Relaxed structures from a DFT study of Pd on Ru's site at the basal ⟨a⟩ edge dislocation in Ru (P63/mmc)

They can include metastable forms and reference structures, such as a clean host or a free molecule. Learned potentials proposed many of the starting structures, and made any amorphous part.

The defect in the perfect supercell (PdRu255), relaxed in PBEsol with the first 18 atoms held:
256
Lattice="21.528 0 0 10.764 16.9908 0 0 0 9.3219" pbc="T T T"
Ru 9.419 6.372 0.775
Ru 12.11 6.372 0.775
Ru 20.183 10.619 0.775
Ru 22.874 10.619 0.775
Ru 10.764 0 1.555
Ru 10.764 4.248 1.555
Ru 21.528 12.743 1.555
Ru 10.764 2.124 3.106
Ru 21.528 14.867 3.106
Ru 9.419 6.372 5.436
Ru 12.11 6.372 5.436
Ru 20.183 10.619 5.436
Ru 22.874 10.619 5.436
Ru 10.764 0 6.216
Ru 10.764 4.248 6.216
Ru 21.528 12.743 6.216
Ru 10.764 2.124 7.767
Ru 21.528 14.867 7.767
Ru 4.04 2.128 0.771
Ru 6.728 2.123 0.775
Ru 9.419 2.123 0.773
Ru 12.109 2.123 0.774
Ru 14.801 2.122 0.775
Ru 17.491 2.126 0.772
Ru 20.175 2.154 0.767
Ru 22.883 2.153 0.767
Ru 4.038 6.372 0.773
Ru 6.728 6.371 0.774
Ru 14.801 6.371 0.774
Ru 17.492 6.372 0.773
Ru 20.182 6.374 0.773
Ru 22.875 6.374 0.773
Ru 6.728 10.617 0.773
Ru 9.419 10.616 0.773
Ru 12.112 10.616 0.773
Ru 14.803 10.617 0.774
Ru 17.493 10.618 0.773
Ru 25.565 10.619 0.774
Ru 9.412 14.835 0.767
Ru 12.12 14.835 0.767
Ru 14.804 14.863 0.771
Ru 17.493 14.868 0.775
Ru 20.183 14.867 0.773
Ru 22.873 14.867 0.774
Ru 25.565 14.867 0.775
Ru 28.254 14.862 0.772
Ru 2.714 0.001 1.548
Ru 29.584 16.989 1.549
Pd 0.003 -0.001 1.552
Ru 5.373 0 1.552
Ru 8.078 0 1.554
Ru 13.452 -0.001 1.554
Ru 5.384 4.248 1.553
Ru 8.075 4.247 1.554
Ru 13.455 4.246 1.554
Ru 16.148 4.247 1.554
Ru 2.696 4.25 1.552
Ru 18.835 4.25 1.552
Ru 21.53 4.251 1.553
Ru 5.383 8.495 1.554
Ru 8.074 8.492 1.554
Ru 10.766 8.497 1.555
Ru 13.457 8.492 1.554
Ru 16.148 8.494 1.554
Ru 18.839 8.498 1.554
Ru 21.529 8.492 1.555
Ru 24.22 8.498 1.554
Ru 8.072 12.739 1.552
Ru 10.767 12.738 1.553
Ru 13.461 12.739 1.552
Ru 16.148 12.742 1.554
Ru 18.84 12.743 1.554
Ru 24.219 12.743 1.554
Ru 26.912 12.741 1.554
Ru 26.923 16.989 1.553
Ru 2.691 2.122 3.102
Ru 5.384 2.125 3.103
Ru 8.074 2.123 3.104
Ru 13.456 2.123 3.104
Ru 16.146 2.124 3.103
Ru 18.839 2.121 3.102
Ru 21.529 2.154 3.112
Ru 5.382 6.371 3.103
Ru 8.073 6.371 3.104
Ru 10.765 6.369 3.106
Ru 13.456 6.371 3.104
Ru 16.147 6.37 3.104
Ru 18.837 6.369 3.104
Ru 21.529 6.374 3.104
Ru 24.22 6.37 3.104
Ru 8.073 10.62 3.104
Ru 10.765 10.615 3.104
Ru 13.457 10.62 3.104
Ru 16.147 10.618 3.103
Ru 18.838 10.619 3.105
Ru 21.529 10.622 3.106
Ru 24.22 10.619 3.104
Ru 26.911 10.619 3.104
Ru 10.765 14.834 3.112
Ru 13.456 14.868 3.102
Ru 16.148 14.865 3.103
Ru 18.838 14.867 3.103
Ru 24.22 14.867 3.104
Ru 26.91 14.864 3.104
Ru 29.604 14.867 3.103
Ru 1.355 -0.001 3.9
Ru 4.042 0 3.881
Ru 6.729 0 3.883
Ru 9.419 -0.001 3.885
Ru 12.112 -0.001 3.885
Ru 14.801 -0.001 3.883
Ru 17.49 -0.002 3.882
Ru 20.178 -0.002 3.901
Ru 4.038 4.246 3.883
Ru 6.73 4.248 3.884
Ru 9.419 4.247 3.885
Ru 12.111 4.247 3.885
Ru 14.801 4.246 3.884
Ru 17.493 4.245 3.882
Ru 20.183 4.25 3.886
Ru 22.876 4.251 3.886
Ru 6.729 8.495 3.884
Ru 9.42 8.492 3.884
Ru 12.111 8.492 3.885
Ru 14.802 8.494 3.884
Ru 17.493 8.495 3.884
Ru 20.184 8.498 3.884
Ru 22.875 8.498 3.884
Ru 25.566 8.495 3.884
Ru 9.419 12.738 3.886
Ru 12.113 12.739 3.886
Ru 14.803 12.743 3.882
Ru 17.494 12.743 3.884
Ru 20.183 12.743 3.886
Ru 22.875 12.743 3.885
Ru 25.565 12.742 3.885
Ru 28.257 12.743 3.883
Ru 1.347 2.128 5.435
Ru 4.037 2.123 5.433
Ru 6.728 2.124 5.434
Ru 9.419 2.123 5.435
Ru 12.11 2.123 5.436
Ru 14.801 2.123 5.434
Ru 17.493 2.123 5.433
Ru 20.183 2.127 5.435
Ru 4.038 6.372 5.434
Ru 6.728 6.371 5.435
Ru 14.802 6.37 5.434
Ru 17.492 6.371 5.434
Ru 20.183 6.372 5.434
Ru 22.874 6.373 5.435
Ru 6.728 10.618 5.434
Ru 9.419 10.617 5.434
Ru 12.111 10.617 5.434
Ru 14.802 10.618 5.434
Ru 17.492 10.619 5.434
Ru 25.565 10.619 5.434
Ru 9.42 14.861 5.435
Ru 12.111 14.861 5.434
Ru 14.801 14.866 5.433
Ru 17.492 14.867 5.433
Ru 20.183 14.867 5.435
Ru 22.874 14.868 5.436
Ru 25.565 14.867 5.434
Ru 28.257 14.866 5.434
Ru 0.002 -0.001 6.211
Ru 2.683 -0.001 6.214
Ru 5.384 -0.001 6.214
Ru 8.074 0 6.215
Ru 13.457 -0.001 6.215
Ru 16.147 -0.001 6.214
Ru 18.849 -0.001 6.214
Ru 2.693 4.249 6.214
Ru 5.384 4.247 6.214
Ru 8.074 4.247 6.215
Ru 13.456 4.247 6.215
Ru 16.146 4.247 6.214
Ru 18.838 4.248 6.213
Ru 21.53 4.246 6.215
Ru 5.383 8.495 6.214
Ru 8.075 8.495 6.215
Ru 10.766 8.494 6.216
Ru 13.457 8.494 6.215
Ru 16.148 8.494 6.215
Ru 18.838 8.495 6.215
Ru 21.529 8.496 6.216
Ru 24.221 8.496 6.215
Ru 8.075 12.74 6.214
Ru 10.766 12.743 6.216
Ru 13.457 12.741 6.214
Ru 16.149 12.742 6.214
Ru 18.838 12.743 6.215
Ru 24.22 12.743 6.215
Ru 26.91 12.742 6.214
Ru 2.695 2.126 7.761
Ru 5.385 2.124 7.762
Ru 8.074 2.124 7.765
Ru 13.455 2.123 7.766
Ru 16.145 2.123 7.763
Ru 18.835 2.125 7.761
Ru 21.529 2.122 7.767
Ru 5.383 6.372 7.764
Ru 8.073 6.371 7.765
Ru 10.765 6.371 7.766
Ru 13.456 6.37 7.766
Ru 16.146 6.371 7.765
Ru 18.837 6.372 7.765
Ru 21.529 6.37 7.765
Ru 24.22 6.373 7.765
Ru 8.074 10.617 7.765
Ru 10.765 10.62 7.765
Ru 13.457 10.617 7.764
Ru 16.148 10.618 7.764
Ru 18.837 10.619 7.765
Ru 21.529 10.619 7.766
Ru 24.22 10.619 7.765
Ru 26.91 10.618 7.765
Ru 10.766 14.867 7.768
Ru 13.46 14.864 7.761
Ru 16.15 14.866 7.763
Ru 18.838 14.867 7.765
Ru 24.219 14.866 7.766
Ru 26.909 14.866 7.763
Ru 29.599 14.863 7.762
Ru 1.361 -0.001 8.529
Ru 4.041 -0.001 8.545
Ru 6.73 0 8.544
Ru 9.418 0 8.546
Ru 12.111 0 8.546
Ru 14.801 -0.001 8.545
Ru 17.491 -0.001 8.546
Ru 4.04 4.248 8.544
Ru 6.729 4.248 8.545
Ru 9.419 4.248 8.546
Ru 12.111 4.247 8.546
Ru 14.802 4.247 8.545
Ru 17.491 4.246 8.545
Ru 20.181 4.251 8.543
Ru 22.878 4.251 8.543
Ru 6.729 8.494 8.545
Ru 9.42 8.491 8.546
Ru 12.111 8.491 8.546
Ru 14.803 8.494 8.545
Ru 17.493 8.495 8.545
Ru 20.184 8.498 8.546
Ru 22.875 8.498 8.546
Ru 25.566 8.496 8.545
Ru 9.418 12.737 8.542
Ru 12.115 12.738 8.542
Ru 14.804 12.742 8.545
Ru 17.494 12.743 8.546
Ru 20.184 12.742 8.546
Ru 22.875 12.743 8.546
Ru 25.565 12.742 8.545
Ru 28.255 12.742 8.545
Ru 30.936 16.989 8.529
